Sr7Cu16GaO24 (P1, triclinic) | r2SCAN+U | enthalpy of formation: -1.50 eV per atom
CaAu2Si (P21/c, monoclinic), (011) face | r²SCAN | work function Φ: 3.86 eV
Ni5B2 (C2/c, monoclinic), (11-1) face | the study of adsorption in HSE06 (starting from r2SCAN's structures) | E_ads(Cl) from HSE06: -1.491 eV
ordered ZnSe0.25S0.75 (R3m, rhombohedral), (11-20) face | RPBE | E_ad of H using RPBE: 1.78 eV
wurtzite ZnO (P63mc) | QSGW | minimum vertical gap E_g,dir in qsGW: 4.57 eV [experimental value: band gap = 3.4 eV (0 K)]
ordered ZnSe0.75S0.25 (R3m, rhombohedral) | derived from HSE06, and from the study of doping limits (r2SCAN+rVV10, against HSE06's band edges) | energy span from the hole-doping limit to the electron-doping limit: 3.05 eV
SrCu3Se3 (R-3) | r²SCAN | mean atomic volume: 21.7 A^3/atom
monoclinic Ba2BiSbO6, (111) face | r2SCAN+rVV10 | surface energy per unit area: 0.89 J m-2
SrPd (Cmcm, orthorhombic) | r²SCAN | elongation of the crystal's equilibrium form: 1 | equilibrium morphology flatness: 1.451 | largest {hkl} Wulff area fraction: 51 % | average surface energy γ_avg of the Wulff particle: 0.60 J m-2 | ΔE_f (5 nm particle): -0.464 eV per atom | sphericity of the equilibrium crystal shape: 0.87
TaMo3Ga2C2 (P3m1) | r²SCAN | shear elastic modulus: 101 GPa | Young's modulus: 261 GPa
Cd3Re(H2PO3)8·4H2O (P1, triclinic) | r²SCAN | K_0: 37 GPa
RuIn7Ga8Sb16 (I-42m) | HSE06 | calculated bandgap: 0.09 eV
Sr7Ag3 (P63mc, hexagonal) | r²SCAN | crystal density: 3.82 g/cc | cohesive energy E_c: 2.29 eV per atom
SmFe2SiC (Cmcm, orthorhombic), (112) face | r²SCAN | work function Φ: 3.82 eV
Nb4Zn2C (Fd-3m, cubic), (331) face | r²SCAN | surface energy per unit area: 2.37 J m-2
Ga2TeSe2 (I41md) | DD-RSH-CAM with spin-orbit coupling | calculated bandgap: 2.76 eV
FeNiSb4 (P21/c, monoclinic), (001) face | r²SCAN | work function Φ: 4.74 eV
TiSn5O12 (Cmmm) | a fit to the RPA's screening (on r2SCAN's bands) | inverse range of the dielectric screening: 1.42 Å⁻¹
Cu2MgIn2S5 (Cm, monoclinic) | an optimally tuned hybrid (PBE-based) | optimally tuned short-range exact-exchange fraction: 25.4 % | ⟨r²⟩ − ⟨r⟩² of the Wannier function used for tuning: 3.42 Å²
Mo2Co3Si (P63/mmc) | r²SCAN | mean atomic volume: 11.9 A^3/atom
epsilon-silver vanadium oxide (C2/m, monoclinic), (001) face, against: InP | HSE06, as a correction to r2SCAN (remark: from the mean of two faces 0.7 eV apart) | HSE06-calculated ionization energy (IE): 7.54 eV | HSE06 electron affinity: 5.34 eV
ordered Mg0.75Zn0.25O (Pm-3m, cubic), Sb dopant on a Zn site | a hydrogen-like model (on r2SCAN's band mass) (remark: a hydrogen-like estimate) | donor ionisation energy E_C − E_D calculated with HSE06: 0.03 eV
Mg2CdSe3 (Cc, monoclinic), Al interstitial | r2SCAN+rVV10, against HSE06's band edges | trap depth of the deepest defect level, relative to the nearest band edge: 1.12 eV
TbThNi2 (Amm2, orthorhombic) | r²SCAN | shear elastic modulus: 24 GPa | Young's modulus: 65 GPa